Simulation summary

formula  system  theory  remark  Pd 3d5/2 BE (vs. EF, one-point calibration to experiment) [eV]  EB(Pd 3d5/2) − EB(substrate Pd 3d5/2) [eV]  initial-state component of the Pd 3d5/2 binding energy shift with respect to the substrate line [eV]  final-state (screening) contribution to the Pd 3d5/2 binding energy shift from the substrate line [eV]
pristine Pd(111)  surface Pd atom (bonded to 9 Pd, and to O of the adsorbate; 0.1 Å above the adsorbate-free surface's top heavy atom) beside intact adsorbed MoO2Cl2, θ = 0.95 nm⁻²  r²SCAN ΔSCF on r²SCAN+rVV10 geometries  its lab check passed, but had no case like this; at best metastable, as a reacted form is lower  335.02  -0.07  -0.11  0.04